When the (10-10) CdPbSe₂ surface (P6₃mc) (thickness t = 3.7 Å) is calculated with rSCAN, the E_vac − E_VBM is 5.34 eV.
When the (10-10) CoW surface (P6₃/mmc) (thickness t = 8.3 Å) is calculated with PBEsol, the DOS within ~0.2 eV of EF is 1.095 states/eV per atom.
When HgMg₂S₄Zn (I-42m) is calculated with HSE06, the calculated widest DOS gap near the Fermi level EF is 2.869 eV and the calculated occupied-unoccupied gap is 2.869 eV.
We ran r2SCAN+D3(BJ) on a neutral missing selenium atom (v_Se) in Mo₃S₆Se₂W (Imm2) (24-atom supercell, elemental reference states) and found that its E_f is 3.07 eV.
When manganese substituting for indium (Mn_In) in hexagonal GdInO₃ (substituted fraction x = 1/6) is calculated with PBEsol, the lattice parameter along the a axis is 6.309 angstrom, the c-axis lattice parameter is 12.14 angstrom, the avg. dopant–NN distance (5 neighbors) is 1.978 angstrom and the relative variation of the volume per atom is -2.046 %.
We ran PBEsol on a neutral Nb-on-Na antisite (14-fold site) in Na3NbS2Se2 (Fmm2) (32-atom cell, from the pure elements) and found that its E_f is 2.61 eV.
When In substituting for Zn (site 3 of 7) in MgZn7S7Te (P1) (1 in 14) is calculated with PET-OMAD-S (machine-learned potential), the substitution energy is 1.15 eV.
When Ag₂SiTe₃ (Cm) is calculated with HSE06, the calculated electronic band gap is 0.00 eV.
We ran PBEsol+DMFT on WMo15 (Cmmm) and found that its largest persistent d-electron local moment in the paramagnet is 0.079 μ_B and its instantaneous d-shell moment (maximum over sites) is 1.749 μ_B.
We ran PBEsol on germanium substituting for nitrogen (Ge_N) (4-fold site) in LaN₂OTa (Fmm2) (substituted fraction x = 1/12) and found that its substitution energy is 5.43 eV.
We ran r2SCAN on MgPd₄Pt (Cmmm) and found that its DOS within ~0.2 eV of EF is 0.956 states/eV per atom.
We ran PBEsol on Mo2Ru4CuAl (R-3m) and found that its bulk modulus B is 275 GPa.
We ran PBEsol on magnesium substituting for indium (Mg_In) in AlAs₅Ga₂In₂ (I-4m2) (substituted fraction x = 1/6) (remark: doubtful: it relaxed to a cell whose proportions differ from the given one's by over 8%) and found that its substitution energy is 0.10 eV.
We ran MN12-SX on As₂Ca (Pnma) and found that its calculated occupied-unoccupied gap is 0.142 eV.
We ran HSE06 on the neutral hydrogen interstitial (Hᵢ) in Ba₃Cr₂O₉Zr (P-3m1) (30 atoms per supercell) and found that its DOS within ~0.4 eV of EF is 0.084 states/eV per atom, its spin polarization near the Fermi level is 100 %, its total spin magnetic moment of the cell is 9 μ_B and its maximum local spin moment is 2.234 μ_B.
When the (0 1 0) InIr surface (C2/m) (thickness t = 8.9 Å) is calculated with HSE06, the WF is 4.62 eV.
We ran r2SCAN+SOC on Sn substituting for Al (next to 6 Ni) in Pt2Ni2Cu2Al9 (P-3m1) (1 in 27) and found that its DOS within ~0.4 eV of EF is 0.196 states/eV per atom.
When In₂NNi₆ (Fm-3m) is calculated with MACE-MPA-0 (machine-learned potential), the bulk modulus B is 149 GPa.
We ran PBEsol on the (1 1 0) CNNbTi surface (I4₁md) (thickness t = 9.2 Å) and found that its surface energy per unit area is 3.13 J/m^2.
We ran HSE03 on lead substituting for titanium (Pb_Ti) (site 4 of 4) in HfN₆NbTi₄ (Pm) (substituted fraction x = 1/8) and found that its DOS within ~0.4 eV of EF is 0.281 states/eV per atom.
We ran WC on the (1 0 0) S₂SnSr surface (Pmn2₁) (thickness t = 8.3 Å) and found that its calculated electronic band gap is 1.22 eV.
When niobium substituting for molybdenum (Nb_Mo) (site 2 of 4) in Mo₁₅Ta (Pm-3m) (substituted fraction x = 1/30) is calculated with PBEsol, the substitution energy is -0.40 eV.
When Pt substituting for Rh (next to 6 Rh and 6 Ru) in Ru7Rh2Ni (P3m1) (25% Pt) is calculated with LDA, the DOS within ~0.4 eV of EF is 1.043 states/eV per atom.
When fluorine substituting for oxygen (F_O) (4-fold site) in AgCKO₃ (Ibca) (substituted fraction x = 1/12) is calculated with PBEsol, the substitution energy is 1.23 eV.